Simulation summary

* FeNi2GeO6 (R3), neutral Ge interstitial, 40-atom cell: AM05 near-Fermi-level density of states (DOS, window half-width ≈ 0.4 eV) 0.481 states/eV per atom, electron spin polarization in an energy window around EF -19.03 %, net spin magnetisation per cell 33.46 Bohr magnetons, maximum site-projected spin moment 3.882 Bohr magnetons
* Pb₅STe₄ (R3̄m): PBEsol cell volume per atom 31.7 Å³/atom
* Ti₂TaMo₆(010) (C2/m), 13.2 Å thick: HSE06 (remark: doubtful: it includes the strain energy of another functional's geometry) surface energy per unit area 3.08 J/m2
* Mg₄TiPt₅(110) (P4/mmm), 6.2 Å thick: HSE06 calculated energy gap 0.00 eV
* ScZrN2 (R-3m), (11-20) surface, 8.0 Å film: WC (remark: doubtful: it includes the strain energy of another functional's geometry) surface energy per unit area 3.06 J/m2
* Mg13Ag2 (P-1), Cu substituting for Ag, 1 in 6: HSE06 near-Fermi-level density of states (DOS, window half-width ≈ 0.4 eV) 0.311 states/eV per atom
* HfFe4Ni (F-43m): r2SCAN near-Fermi-level density of states (DOS, window half-width ≈ 0.4 eV) 0.774 states/eV per atom, electron spin polarization in an energy window around EF -56.37 %, arithmetic mean of the Voigt and Reuss shear moduli 80.12 GPa, E_VRH 206.2 GPa, elastic constant C11 246.7 GPa, elastic constant C12 118.8 GPa
* Zr4NiGa (I422), (100) surface, 13.3 Å film: OFR2 near-Fermi-level density of states (DOS, window half-width ≈ 0.2 eV) 1.245 states/eV per atom